Calculated properties

Crystal, Symmetry, System, observed, Method, Remark, Result
zincblende Si0.5Sn0.5, -, -, -, PBEsol, -, ρ 4.522 g/cm3; avg. NN distance rNN 2.597 Å; unit-cell edge length a 5.996 Å; shortest distance between tin and a neighbouring atom 2.597 Å
ZrNiSi2, Pmm2, -, -, PET-OMat-S (machine-learned potential), without LO-TO splitting, highest optical phonon frequency at Γ 467 cm-1
WMo3S6Se2, Pmm2, +2.4% shear strain between [100] and [001], -, r2SCAN+D3(BJ), -, avg. NN distance rNN 2.414 Å; min. Mo–1NN distance 2.391 Å; longest Mo–X distance (X = first-shell neighbor) 2.522 Å
ordered Sc0.75Ga0.25N, Cmmm, -, -, GW (G0W0@PBE), -, calculated electronic band gap 1.38 eV
K2TaNbO6, P4mm, -, -, revTPSS, -, volume per atom 13.0 A^3/atom
HfPtZr2Te8, -, 2D slab, -, PBEsol, doubtful: it includes the strain energy of another functional's geometry, ΔHf -0.60 eV per atom
gallium phosphide (GaP), F-43m, on the lattice of GaAs, GaP (F-43m): band gap = 2.24 eV (p-type), LDA, -, calculated electronic band gap 0.81 eV
Mg2ZnO3, P-3m1, +2% uniaxial strain along [0001], -, PBE, -, volume per atom 9.9 A^3/atom
TaNb2CN2, P-6m2, -, -, PBEsol, -, basal-plane ρλ 10.07 10⁻¹⁶ Ω m²; (ρλ)_c 45.74 10⁻¹⁶ Ω m²; Poisson's ratio (Hill) 0.243; polycrystalline longitudinal sound velocity 7.580 km/s; S-wave velocity of the polycrystalline material 4.418 km/s; θD from the mean sound velocity 659.2 K
ordered Mg0.5Hg0.5F2, Cmmm, +1.6% biaxial strain in the (100) plane, -, LDA, -, volume per atom 13.5 A^3/atom
Cs2CdSe2O6, R-3m, -, -, PBE, -, electron band mass 0.64 m0
barium monoferrite (BaFe2S4), -, -, -, r2SCAN+rVV10, doubtful, electron band mass 3.20 m0